First-principles data

Crystal	Space group	Theory	Plasma frequency [eV]	rms electron group velocity at EF [×10⁵ m/s]	Product of resistivity and mean free path [×10⁻¹⁶ Ω m²]	Lowest Drude plasma frequency [eV]	Maximum Drude plasma frequency [eV]	Figure of merit ρλ along the optimal transport axis [×10⁻¹⁶ Ω m²]
Ca3Zn2Ga4	C2/m	r2SCAN meta-GGA	3.95	6.33	21.1	3.49	4.28	17.8
SrGa3(BO3)4	R32	r2SCAN meta-GGA	0.39	0.72	263	0.24	0.45	204
Ti2Cu3	I4/mmm	r2SCAN meta-GGA	2.53	2.54	22.6	1.65	2.87	18.3
La6Co2Cu	Immm	r2SCAN meta-GGA	1.91	2.16	32.4	1.87	1.98	30.8
SrNiGe2Si	I4mm	r2SCAN meta-GGA	4.96	7.24	15.3	4.30	5.26	14.1
Rb2AgHg	P21/m	r2SCAN meta-GGA	2.81	5.51	37.1	1.93	3.92	20.9
NiIr3	Cmmm	r2SCAN meta-GGA	7.78	5.84	5.34	7.33	8.59	4.72
WCo2Rh	Amm2	r2SCAN meta-GGA	2.57	2.50	21.8	2.24	3.00	14.9
Au6AlGe2	C2/m	r2SCAN meta-GGA	5.65	8.24	13.3	5.33	6.05	11.8
Zr3Ni2Rh2As4	Pm	r2SCAN meta-GGA	1.96	1.73	25.0	1.40	2.37	18.4
Ca2PdIn8	P4/mmm	r2SCAN meta-GGA	5.34	8.20	15.2	4.65	5.65	14.1
Pt2SnBi	Pmmn	r2SCAN meta-GGA	5.29	7.29	14.0	4.81	5.59	12.3
Ti4ZnAl4	I4/mmm	r2SCAN meta-GGA	2.91	2.72	17.0	2.26	3.89	10.1
Sc2AsSe	R-3m	r2SCAN meta-GGA	4.50	6.11	15.5	4.09	4.69	14.4
CaAgZn10	Pmmm	r2SCAN meta-GGA	5.69	8.21	13.4	5.07	6.32	12.0
SrNi4Ga6	P-6m2	r2SCAN meta-GGA	4.88	6.36	14.3	3.41	6.95	7.48